First-principles data

Calculations on a beryllium dopant on a bismuth site in anti-ThCr2Si2-type La2BiO2 (substituted fraction x = 1/5) with OFR2 (remark: doubtful: it includes the strain energy of another functional's geometry) yield a substitution energy of 3.04 eV.

Calculations on In8PoS7Se4 (No. 1) (far configuration) with PBEsol yield an interaction energy of the pair (negative for attraction) of -0.037 eV.